Computed values

[optB88-vdW//rev-vdW-DF2] loss of one F atom from adsorbed MoF2 to the Mo(110) surface, leaving MoF* and F* (remark: the same calculation in rev-vdW-DF2 missed its lab check): transition-state energy relative to the adsorbed reactant = 0.93 eV
[r2SCAN+rVV10//rev-vdW-DF2] loss of one H atom from adsorbed CH2CHCCH to the Ru(10-15) surface, leaving CHCHCCH* and H* (remark: the same calculation in rev-vdW-DF2 missed its lab check): transition-state energy relative to the adsorbed reactant = 0.50 eV, transition-state level on the energy profile, with the gas-phase reactant as zero = -4.10 eV